r2SCAN+rVV10 predicts that MgCd3Te4 (space group Amm2) has an E_form of -0.6 eV atom⁻¹.

DFT (r2SCAN) predicts that Fe3Mg2N8Si3 (space group #5) has an E_form of -0.8 eV atom⁻¹.

DFT (r2SCAN) gives CoIrSb6 (space group #49) an E_form of -0.3 eV atom⁻¹.

DFT (r2SCAN) gives OsRe8Ru (space group #6) an E_form of 0.0 eV atom⁻¹.

r2SCANh predicts that KNbO6W (space group #216) has an E_form of -2.5 eV atom⁻¹.

DFT (r2SCAN) predicts that As8Ga2Mn6Na3V (space group #164) has an E_form of -0.5 eV atom⁻¹.

DFT (r2SCAN) predicts that L10 CdPt has an E_form of -0.4 eV atom⁻¹.

DFT (r2SCAN) gives Al6BrFNa4O24Si6Tl4 (space group #146) an E_form of -2.8 eV atom⁻¹.

DFT (r2SCAN) predicts that Al2Ge4Mo3 (space group #5) has an E_form of -0.2 eV atom⁻¹.

r2SCAN+rVV10 predicts that Al3Ba3Ge2Si (space group #189) has an E_form of -0.6 eV atom⁻¹.

DFT (r2SCAN) gives wurtzite-derived N3PZn2 an E_form of -0.5 eV atom⁻¹.

r2SCAN+rVV10 gives BC8PSi8 (space group #156) an E_form of -0.3 eV atom⁻¹.